Relaxed structures from a DFT study of interstitial H near the interface of amorphous La2O3 on amorphous SiO2

They can include metastable forms and reference structures, such as a clean host or a free molecule. Learned potentials proposed many of the starting structures, and made any amorphous part.

A periodic cell (HLa36O124Si35, charge +1), relaxed in HSE06:
196
Lattice="11 0 0 0 11 0 0 0 26.0342" pbc="T T T"
Si 1.371 4.163 0.032
O 4.652 5.825 0.218
La 4.633 10.511 0.212
O 0.831 8.313 0.269
O 5.812 8.167 0.387
O 10.363 0.583 0.617
La 1.751 1.335 0.826
La 8.805 3.157 0.867
O 0.152 3.53 0.899
O 2.709 3.676 0.861
O 4.543 1.6 0.994
La 10.308 6.537 1.022
H 8.109 0.424 1.055
O 2.761 10.271 1.257
La 2.783 7.167 1.442
O 6.469 3.543 1.5
O 7.961 0.653 1.976
O 8.835 5.005 2.394
O 0.944 6.215 2.645
O 9.719 8.43 2.551
O 5.314 10.421 2.584
La 6.35 5.534 2.709
La 7.216 9.133 2.699
O 4.038 5.876 2.999
O 1.345 1.146 3.089
La 5.863 1.749 3.062
La 10.191 10.827 3.07
La 2.539 4.15 3.447
O 2.606 8.279 3.482
La 3.045 10.498 3.647
O 6.377 7.584 4.085
O 3.893 2.458 4.173
La 0.272 7.642 4.318
O 9.746 1.77 4.453
O 6.771 4.205 4.456
La 9.227 4.268 4.623
O 8.299 9.95 4.583
O 0.653 10.044 4.816
O 0.673 3.966 4.984
La 4.043 7.316 5.122
O 6.341 1.497 5.337
La 0.822 1.71 5.513
O 3.545 5.039 5.612
O 9.385 6.314 5.685
O 3.492 9.883 5.919
La 8.328 0.868 6.141
La 5.242 3.417 6.095
O 1.685 7.433 6.247
La 7.656 8.204 6.161
La 1.607 5.13 6.952
O 5.465 7.865 7.003
La 1.502 9.636 7.068
O 8.862 3.121 7.295
O 10.644 0.34 7.415
O 1.597 2.673 7.523
O 7.474 10.235 7.527
La 5.054 10.25 7.73
O 5.158 1.855 8.138
O 6.379 4.797 8.082
La 8.807 5.61 8.116
O 8.766 7.855 8.249
O 2.861 10.654 8.642
O 10.99 5.097 8.679
O 2.986 5.335 8.815
La 10.61 2.65 8.925
La 7.059 2.81 9.144
La 4.954 6.539 9.068
La 9.394 9.908 9.12
La 3.13 2.146 9.283
O 5.026 8.966 9.745
O 8.951 1.286 9.903
O 8.562 4.382 10.175
O 0.318 9.011 10.409
La 1.422 5.611 10.534
O 1.252 3.282 10.589
La 2.759 9.641 10.842
O 2.713 0.914 11.149
O 6.222 6.493 11.128
O 3.237 7.055 11.175
O 4.146 3.575 11.336
O 8.5 9.802 11.306
O 6.515 2.196 11.423
La 6.402 8.776 11.613
La 8.596 1.124 12.132
La 8.054 5.28 12.145
Si 5.37 2.998 12.236
O 4.856 10.339 12.431
La 10.332 8.753 12.52
La 2.061 2.438 12.594
O 10.711 6.231 12.576
La 4.341 5.994 12.814
O 0.029 1.406 12.982
O 5.994 4.275 13.008
O 1.929 4.939 13.097
O 1.575 9.553 13.067
O 8.8 3.28 13.247
O 4.635 1.944 13.285
O 8.241 7.628 13.308
Si 4.743 0.347 13.656
Si 0.584 5.559 13.771
O 5.755 7.623 13.844
O 9.519 10.629 13.921
O 3.329 0.122 14.435
Si 10.609 0.712 14.395
Si 2.061 10.1 14.489
O 6.081 0.243 14.597
O 10.741 4.434 14.595
Si 7.2 7.723 14.557
Si 9.466 3.413 14.7
O 1.003 6.719 14.878
O 0.873 0.007 15.164
O 9.977 1.97 15.259
O 3.556 6.276 15.395
O 2.518 8.816 15.383
O 7.354 9.094 15.428
O 7.527 6.517 15.606
O 8.33 4.026 15.707
Si 2.251 7.273 15.732
Si 6.704 10.488 15.894
O 5.704 4.747 16.128
Si 7.304 5.106 16.337
Si 4.296 5.375 16.587
O 7.788 0.43 16.653
O 5.482 10.241 16.925
O 3.202 4.254 16.995
O 2.123 7.218 17.351
O 0.977 2.943 17.709
O 4.55 6.396 17.814
O 7.614 5.171 17.939
Si 8.264 1.173 18.002
O 9.871 1.374 18.058
O 7.55 2.61 18.234
Si 2.404 3.52 18.196
Si 3.383 7.381 18.377
O 3.905 8.883 18.474
Si 5.173 9.862 18.452
O 3.361 2.317 18.671
Si 10.741 2.579 18.697
O 9.763 3.859 18.886
Si 8.145 3.973 18.893
O 6.494 9.147 19.104
O 4.78 0.181 19.303
O 7.856 0.335 19.31
O 2.024 4.527 19.418
Si 3.752 1.286 19.844
O 2.982 6.906 19.844
Si 7.588 9.931 20.011
O 0.341 2.171 20.146
O 9.035 9.228 20.248
O 2.419 0.563 20.412
O 7.665 4.158 20.433
Si 2.576 5.524 20.557
O 4.461 2.163 21.015
Si 1.039 1.073 21.101
O 0.373 8.28 21.148
O 3.864 4.792 21.186
O 10.993 10.856 21.248
Si 10.249 9.431 21.314
O 6.843 10.192 21.416
O 1.548 6.006 21.726
Si 4.456 3.496 21.921
Si 7.513 3.892 22.014
Si 1.395 7.565 22.183
O 2.901 8.218 22.224
O 5.939 3.857 22.42
O 1.453 1.748 22.512
O 8.117 2.451 22.47
O 9.545 9.332 22.765
O 8.201 5.079 22.874
Si 6.391 10.101 22.93
O 4.809 9.828 23.161
O 3.597 3.221 23.268
Si 3.821 8.574 23.488
O 6.757 0.469 23.701
O 0.833 7.846 23.676
O 7.141 8.873 23.669
Si 2.338 2.268 23.77
Si 7.89 1.651 23.87
Si 8.713 8.724 23.986
O 4.685 7.36 24.075
O 9.329 0.986 24.277
Si 8.274 5.744 24.349
O 9.043 7.19 24.284
O 0.511 10.355 24.636
O 3.002 1.188 24.733
O 1.393 3.246 24.673
O 2.86 9.077 24.721
O 6.78 6.045 24.894
Si 1.215 8.883 24.888
O 7.325 2.571 25.043
Si 10.087 10.899 25.229
O 9.075 9.601 25.317
Si 5.51 6.914 25.435
O 9.093 4.957 25.456
La 4.987 3.419 25.793
O 1.316 5.735 25.908

A periodic cell (HLa36O124Si35, net moment 1 μB), relaxed in HSE06:
196
Lattice="11 0 0 0 11 0 0 0 26.0342" pbc="T T T"
Si 1.276 3.928 0.066
La 4.842 10.493 0.136
O 0.898 8.202 0.269
La 1.342 0.873 0.448
O 5.54 8.051 0.356
O 7.428 10.678 0.568
O 9.977 0.368 0.79
La 8.643 3.156 0.798
O 0.006 3.26 0.82
O 2.609 3.409 0.89
La 10.314 6.561 0.967
O 2.943 10.267 1.144
La 2.821 7.216 1.322
O 6.145 3.533 1.538
H 7.739 0.806 1.78
O 8.762 4.944 2.328
O 8.034 1.365 2.539
O 0.895 6.195 2.634
O 9.648 8.418 2.607
O 5.34 10.616 2.605
La 6.335 5.546 2.695
La 7.203 9.214 2.725
O 1.171 0.9 2.833
O 4.028 5.876 2.916
La 10.101 10.946 3.195
La 5.765 1.871 3.303
La 2.505 4.2 3.3
O 2.577 8.299 3.403
La 2.99 10.545 3.498
O 6.327 7.606 4.056
La 0.268 7.683 4.248
O 3.488 2.31 4.273
O 6.713 4.175 4.442
La 9.289 4.226 4.517
O 9.928 1.827 4.712
O 8.215 9.974 4.674
O 0.742 4.009 4.906
O 0.643 10.07 4.874
La 4.021 7.394 5.074
La 1.121 1.78 5.403
O 6.282 1.577 5.519
O 3.604 5.119 5.622
O 9.354 6.209 5.668
O 3.49 9.915 5.875
La 8.346 0.907 6.214
O 1.673 7.455 6.221
La 7.633 8.212 6.17
La 5.277 3.592 6.261
La 1.621 5.164 6.902
O 5.443 7.91 6.996
La 1.491 9.664 7.026
O 8.78 3.077 7.445
O 1.633 2.685 7.483
O 10.614 0.309 7.604
O 7.466 10.255 7.576
La 5.037 10.308 7.683
O 6.343 4.834 8.057
La 8.823 5.589 8.076
O 5.154 1.923 8.228
O 8.791 7.848 8.212
O 10.995 5.061 8.631
O 2.869 10.692 8.636
O 2.978 5.353 8.797
La 10.634 2.561 8.868
La 4.923 6.6 9.064
La 9.378 9.896 9.145
La 7.072 2.826 9.227
La 3.121 2.15 9.294
O 5.015 8.995 9.746
O 8.95 1.313 9.976
O 8.498 4.48 10.197
La 1.386 5.605 10.493
O 0.309 8.984 10.46
O 1.245 3.284 10.586
La 2.737 9.652 10.828
O 6.166 6.52 11.144
O 3.2 7.07 11.148
O 2.696 0.917 11.167
O 4.15 3.582 11.365
O 8.491 9.801 11.356
O 6.524 2.205 11.502
La 6.38 8.801 11.617
La 8.599 1.121 12.182
La 8.031 5.304 12.173
Si 5.364 3.013 12.283
O 4.842 10.358 12.447
La 10.331 8.748 12.55
La 2.048 2.453 12.594
O 10.684 6.22 12.576
La 4.317 6.011 12.785
O 0.03 1.416 13.023
O 5.973 4.298 13.053
O 1.916 4.947 13.086
O 1.571 9.584 13.08
O 4.617 1.961 13.325
O 8.812 3.298 13.261
O 8.228 7.608 13.324
Si 4.738 0.36 13.677
Si 0.574 5.562 13.762
O 5.736 7.63 13.85
O 9.533 10.628 13.969
Si 10.615 0.72 14.434
O 3.337 0.13 14.471
Si 2.063 10.116 14.504
O 6.089 0.251 14.603
O 10.75 4.444 14.619
Si 7.18 7.715 14.563
Si 9.469 3.427 14.716
O 0.998 6.742 14.848
O 0.883 0.02 15.201
O 9.97 1.982 15.289
O 3.55 6.282 15.384
O 2.526 8.822 15.378
O 7.36 9.09 15.417
O 7.491 6.522 15.633
O 8.325 4.043 15.711
Si 2.245 7.28 15.713
Si 6.712 10.479 15.89
O 5.689 4.737 16.152
Si 7.288 5.104 16.355
O 7.81 0.402 16.649
Si 4.27 5.369 16.578
O 3.16 4.249 16.945
O 5.491 10.215 16.915
O 2.093 7.223 17.326
O 0.968 2.882 17.698
O 4.503 6.375 17.82
Si 8.272 1.143 18.004
O 7.61 5.151 17.957
O 9.88 1.326 18.107
O 7.565 2.588 18.187
Si 2.382 3.51 18.158
Si 3.341 7.379 18.368
Si 5.165 9.845 18.441
O 3.891 8.872 18.457
O 3.376 2.334 18.626
Si 10.751 2.546 18.721
O 9.771 3.83 18.874
Si 8.152 3.934 18.885
O 6.471 9.127 19.116
O 4.784 0.185 19.26
O 7.815 0.323 19.303
O 1.969 4.531 19.353
Si 3.736 1.277 19.788
O 2.894 6.912 19.818
Si 7.569 9.919 20.016
O 0.368 2.183 20.179
O 9.015 9.21 20.214
O 2.402 0.523 20.297
O 7.674 4.052 20.425
Si 2.498 5.519 20.517
O 4.389 2.145 20.99
Si 1.066 1.022 21.074
O 3.81 4.79 21.098
O -0.001 10.828 21.144
O 0.325 8.239 21.153
Si 10.233 9.422 21.285
O 6.839 10.201 21.422
O 1.46 5.952 21.692
Si 4.387 3.503 21.859
Si 7.454 3.792 22.001
Si 1.323 7.506 22.204
O 2.851 8.096 22.213
O 5.872 3.842 22.333
O 1.562 1.593 22.505
O 7.996 2.34 22.505
O 9.523 9.418 22.72
O 8.125 4.95 22.879
Si 6.279 10.125 22.903
O 4.732 9.696 23.057
O 3.514 3.286 23.202
Si 3.841 8.39 23.439
O 6.328 0.577 23.619
O 0.788 7.803 23.695
O 7.151 9.065 23.749
Si 2.397 2.207 23.757
Si 7.543 1.643 23.912
O 8.945 7.126 23.903
O 4.849 7.21 23.85
Si 8.729 8.701 23.898
Si 8.252 5.715 24.295
O 8.767 0.796 24.561
O 1.346 3.065 24.66
O 0.908 10.371 24.726
O 3.246 1.302 24.783
O 2.98 8.711 24.782
Si 1.285 8.857 24.891
O 7.025 2.719 24.971
O 6.831 6.039 25.019
Si 5.436 6.815 25.34
O 9.215 9.254 25.331
O 9.142 5.007 25.403
La 4.782 3.376 25.753
Si 8.856 10.765 25.853
O 1.26 5.51 25.994
O 4.476 5.721 26.026

A periodic cell (HLa36O124Si35, net moment 1 μB), relaxed in HSE06:
196
Lattice="11 0 0 0 11 0 0 0 26.0342" pbc="T T T"
Si 1.307 4.096 0.046
O 0.832 8.273 0.231
La 4.779 10.436 0.26
O 5.413 7.994 0.387
O 10.373 0.518 0.642
La 1.808 1.205 0.777
La 8.746 3.084 0.866
O 0.067 3.5 0.901
O 2.63 3.571 0.873
La 10.317 6.49 1.026
O 4.434 1.526 1.091
O 2.833 10.131 1.274
H 7.692 0.487 1.421
La 2.81 7.227 1.391
O 6.386 3.53 1.499
O 8.044 0.919 2.252
O 8.823 4.973 2.419
O 0.951 6.198 2.648
O 9.767 8.433 2.588
La 6.384 5.527 2.706
O 5.336 10.42 2.742
La 7.262 9.196 2.764
O 4.064 5.872 2.925
O 1.344 1.089 3.033
La 5.805 1.77 3.118
La 10.21 10.867 3.072
La 2.545 4.189 3.39
O 2.599 8.247 3.5
La 3.061 10.469 3.638
O 6.398 7.559 4.098
O 3.778 2.45 4.295
La 0.297 7.655 4.296
O 6.754 4.178 4.454
O 9.852 1.785 4.553
La 9.254 4.242 4.603
O 8.358 9.927 4.666
O 0.694 10.068 4.846
O 0.714 3.987 4.965
La 4.086 7.329 5.104
O 6.341 1.503 5.399
La 0.959 1.734 5.457
O 3.577 5.096 5.612
O 9.372 6.263 5.718
O 3.521 9.863 5.932
La 8.358 0.86 6.148
La 5.229 3.427 6.122
La 7.681 8.18 6.178
O 1.673 7.442 6.276
La 1.625 5.146 6.933
O 5.486 7.862 7.02
La 1.512 9.641 7.059
O 8.84 3.092 7.367
O 10.653 0.336 7.506
O 1.641 2.672 7.511
O 7.494 10.237 7.563
La 5.072 10.253 7.725
O 6.372 4.796 8.094
La 8.822 5.589 8.117
O 5.161 1.854 8.174
O 8.778 7.837 8.276
O 0.002 5.065 8.665
O 2.881 10.66 8.656
O 2.99 5.34 8.82
La 10.635 2.589 8.885
La 4.96 6.538 9.055
La 9.394 9.903 9.132
La 7.072 2.805 9.155
La 3.136 2.124 9.287
O 5.031 8.959 9.756
O 8.965 1.286 9.942
O 8.539 4.405 10.202
O 0.317 8.995 10.443
La 1.409 5.59 10.515
O 1.254 3.265 10.591
La 2.752 9.629 10.839
O 6.198 6.491 11.149
O 2.709 0.9 11.167
O 3.212 7.057 11.186
O 8.496 9.796 11.333
O 6.512 2.191 11.445
O 4.141 3.575 11.357
La 6.394 8.773 11.616
La 8.594 1.12 12.148
La 8.044 5.279 12.158
Si 5.367 2.995 12.252
O 4.841 10.329 12.436
La 10.328 8.745 12.534
La 2.053 2.433 12.59
O 10.682 6.213 12.571
La 4.329 5.988 12.799
O 0.021 1.408 13.006
O 5.986 4.269 13.031
O 1.905 4.928 13.1
O 1.564 9.564 13.077
O 4.626 1.938 13.297
O 8.787 3.275 13.271
O 8.23 7.62 13.334
Si 4.735 0.341 13.656
Si 0.561 5.551 13.764
O 5.737 7.618 13.86
O 9.52 10.624 13.952
Si 10.606 0.713 14.417
O 3.333 0.115 14.454
Si 2.057 10.103 14.497
O 6.085 0.233 14.584
O 10.721 4.444 14.617
Si 7.18 7.714 14.572
Si 9.453 3.412 14.721
O 0.98 6.731 14.853
O 0.876 0.012 15.185
O 9.974 1.972 15.283
O 3.53 6.262 15.381
O 2.513 8.81 15.381
O 7.336 9.082 15.451
O 7.499 6.509 15.629
O 8.315 4.02 15.732
Si 2.231 7.267 15.712
Si 6.692 10.486 15.89
O 5.678 4.732 16.135
Si 7.278 5.095 16.354
O 7.775 0.43 16.648
Si 4.267 5.366 16.578
O 5.459 10.264 16.914
O 3.17 4.25 16.991
O 2.088 7.205 17.328
O 0.927 2.959 17.714
O 4.52 6.398 17.796
Si 8.232 1.164 18.008
O 7.573 5.157 17.96
O 9.838 1.369 18.076
O 7.513 2.598 18.239
Si 2.368 3.513 18.19
Si 3.349 7.384 18.35
O 3.865 8.888 18.428
Si 5.137 9.864 18.433
O 3.306 2.285 18.634
Si 10.704 2.579 18.712
O 9.718 3.851 18.911
Si 8.099 3.957 18.916
O 6.449 9.132 19.081
O 4.742 0.173 19.297
O 7.806 0.317 19.302
O 2.014 4.515 19.421
Si 3.701 1.273 19.825
O 2.944 6.917 19.814
Si 7.553 9.902 19.99
O 0.313 2.163 20.154
O 9.005 9.198 20.183
O 2.375 0.541 20.391
O 7.611 4.123 20.451
Si 2.578 5.532 20.54
O 4.394 2.171 20.982
Si 0.997 1.042 21.095
O 3.906 4.828 21.117
O 0.316 8.237 21.103
O 10.951 10.821 21.201
Si 10.202 9.397 21.272
O 6.839 10.134 21.409
O 1.553 6 21.714
Si 4.406 3.507 21.887
Si 7.467 3.837 22.037
Si 1.356 7.564 22.149
O 2.837 8.266 22.156
O 5.89 3.78 22.43
O 1.404 1.686 22.518
O 8.108 2.41 22.474
O 9.483 9.306 22.71
O 8.12 5.03 22.901
Si 6.363 10.087 22.921
O 4.781 9.81 23.103
O 3.462 3.302 23.177
Si 3.779 8.57 23.422
O 6.688 0.482 23.649
O 0.791 7.851 23.637
Si 2.295 2.282 23.743
O 7.114 8.896 23.713
Si 7.85 1.617 23.883
O 4.63 7.308 23.921
Si 8.696 8.686 23.96
O 8.994 7.138 24.186
O 9.269 0.925 24.314
Si 8.196 5.725 24.364
O 0.513 10.363 24.642
O 3.081 1.268 24.688
O 1.315 3.193 24.672
O 2.839 9.058 24.669
O 6.715 6.075 24.915
Si 1.198 8.874 24.858
O 7.281 2.579 25.016
Si 5.316 6.793 25.334
O 9.155 9.483 25.294
Si 10.059 10.849 25.262
O 9.006 4.968 25.494
La 4.907 3.299 25.789
O 1.277 5.672 25.922
O 4.427 5.642 26.001

A periodic cell (La36O124Si35), relaxed in r2SCAN:
195
Lattice="11 0 0 0 11 0 0 0 26.0342" pbc="T T T"
Si 1.347 4.139 0.024
O 4.591 5.815 0.169
La 4.724 10.518 0.201
O 5.786 8.147 0.322
O 0.799 8.298 0.254
O 10.365 0.592 0.586
La 1.779 1.279 0.751
O 2.696 3.656 0.837
La 8.771 2.963 0.897
O 0.127 3.544 0.916
La 10.294 6.437 1.022
O 4.498 1.597 1.058
O 2.827 10.202 1.208
La 2.789 7.242 1.404
O 6.444 3.563 1.469
O 8.043 0.948 2.27
O 8.851 4.953 2.43
O 9.699 8.379 2.507
O 0.979 6.221 2.642
O 5.379 10.415 2.551
La 6.403 5.555 2.691
La 7.341 9.209 2.685
La 10.147 0.007 3.046
O 1.324 1.149 2.969
O 4.071 5.913 2.968
La 5.991 1.741 3.065
La 2.549 4.196 3.391
O 2.598 8.33 3.459
La 3.094 10.561 3.618
O 6.443 7.624 4.058
La 0.27 7.744 4.261
O 3.577 2.363 4.441
O 6.712 4.114 4.407
O 9.906 1.828 4.572
La 9.276 4.242 4.618
O 8.414 9.909 4.654
O 0.716 10.137 4.828
O 0.728 4.026 4.956
La 4.074 7.367 5.087
O 6.308 1.414 5.398
La 1.072 1.766 5.458
O 3.581 5.111 5.617
O 9.386 6.304 5.715
O 3.532 9.906 5.891
La 5.176 3.372 6.098
La 8.397 0.876 6.152
O 1.687 7.482 6.231
La 7.686 8.197 6.16
La 1.611 5.19 6.925
O 5.48 7.881 6.995
La 1.509 9.684 7.053
O 8.842 3.11 7.34
O 10.652 0.344 7.529
O 1.638 2.72 7.534
O 7.513 10.27 7.57
La 5.082 10.317 7.687
O 6.368 4.801 8.1
La 8.799 5.607 8.114
O 5.152 1.864 8.166
O 8.738 7.849 8.315
O 2.884 10.713 8.64
O 10.997 5.11 8.67
O 2.991 5.31 8.834
La 10.627 2.623 8.913
La 4.96 6.55 9.031
La 9.409 9.912 9.142
La 7.072 2.803 9.15
La 3.142 2.215 9.312
O 5.042 8.993 9.736
O 8.956 1.289 9.955
O 8.582 4.379 10.197
O 0.351 8.954 10.45
La 1.392 5.655 10.521
O 1.236 3.314 10.629
La 2.781 9.661 10.827
O 6.223 6.489 11.13
O 2.718 0.95 11.182
O 3.236 7.098 11.167
O 4.15 3.63 11.392
O 8.527 9.806 11.358
O 6.512 2.222 11.453
La 6.408 8.781 11.592
La 8.58 1.116 12.174
La 8.075 5.288 12.154
Si 5.38 3.03 12.277
O 4.859 10.366 12.413
La 2.044 2.462 12.627
O 10.68 6.211 12.595
La 10.354 8.75 12.557
La 4.335 6.004 12.794
O 0.019 1.374 13.002
O 6.014 4.292 13.068
O 1.931 4.967 13.118
O 1.608 9.572 13.082
O 4.642 1.966 13.317
O 8.824 3.284 13.277
O 8.242 7.633 13.329
Si 4.762 0.362 13.65
Si 0.578 5.567 13.785
O 5.74 7.647 13.859
O 9.52 10.609 14.009
Si 10.619 0.702 14.434
O 3.373 0.125 14.469
Si 2.095 10.114 14.505
O 6.129 0.241 14.561
O 10.762 4.44 14.642
Si 7.19 7.724 14.566
Si 9.483 3.415 14.732
O 0.989 6.759 14.868
O 0.909 0.022 15.192
O 10.004 1.975 15.297
O 3.549 6.272 15.389
O 2.549 8.825 15.4
O 7.356 9.079 15.464
O 7.511 6.505 15.609
O 8.339 4.016 15.741
Si 2.252 7.282 15.723
Si 6.714 10.491 15.879
O 5.694 4.724 16.134
Si 7.293 5.096 16.344
O 7.796 0.43 16.647
Si 4.286 5.367 16.578
O 5.466 10.28 16.896
O 3.184 4.249 16.983
O 2.108 7.211 17.342
O 0.959 2.938 17.704
O 4.541 6.39 17.809
Si 8.253 1.171 18.003
O 7.593 5.173 17.951
O 9.862 1.364 18.067
O 7.532 2.607 18.222
Si 2.386 3.52 18.189
Si 3.373 7.386 18.361
O 3.895 8.891 18.437
Si 5.162 9.875 18.421
O 3.343 2.321 18.677
Si 10.728 2.574 18.701
O 9.744 3.852 18.895
Si 8.122 3.967 18.898
O 6.486 9.149 19.06
O 4.774 0.185 19.292
O 7.836 0.339 19.314
O 1.998 4.539 19.4
Si 3.736 1.278 19.844
O 2.963 6.925 19.83
Si 7.573 9.919 19.992
O 0.335 2.159 20.148
O 9.02 9.211 20.217
O 2.403 0.534 20.392
O 7.628 4.136 20.434
Si 2.578 5.53 20.535
O 4.436 2.151 21.025
Si 1.024 1.044 21.094
O 3.9 4.803 21.102
O 0.345 8.242 21.119
O 10.972 10.827 21.235
Si 10.225 9.398 21.302
O 6.827 10.158 21.399
O 1.556 5.985 21.72
Si 4.434 3.512 21.9
Si 7.489 3.857 22.02
Si 1.372 7.547 22.169
O 2.866 8.225 22.192
O 8.071 2.396 22.441
O 5.912 3.844 22.434
O 1.441 1.708 22.507
O 9.518 9.279 22.747
O 8.203 5.028 22.875
Si 6.373 10.051 22.915
O 4.788 9.801 23.124
O 3.506 3.311 23.209
Si 3.792 8.557 23.464
O 7.122 8.815 23.646
O 6.734 0.414 23.695
Si 2.336 2.273 23.743
O 0.799 7.83 23.656
Si 7.854 1.61 23.858
O 4.655 7.324 24.014
Si 8.695 8.672 23.985
O 9.303 0.958 24.252
O 9.021 7.137 24.293
Si 8.25 5.683 24.364
O 0.491 10.346 24.616
O 3.104 1.22 24.666
O 1.351 3.175 24.682
O 2.836 9.058 24.698
O 6.735 5.996 24.851
Si 1.187 8.867 24.874
O 7.273 2.538 25.012
Si 10.055 10.88 25.224
O 9.059 9.567 25.3
Si 5.473 6.883 25.387
O 9.041 4.886 25.476
La 4.963 3.412 25.786
O 1.308 5.71 25.855
